Formula	Symmetry	Case	Functional	Remark	Result
Fe2CoNi	P4/mmm	-2.25% uniaxial strain along [100], other dimensions held	GGA-PBE	doubtful: it includes the strain energy of another functional's geometry	energy relative to the unstrained cell 20.25 meV/atom
rhombohedral Ce2CdHgO6	R32, rhombohedral	+2.4% biaxial strain in the (11-20) plane	GGA-PBEsol	-	volume 15.4 Å³ per atom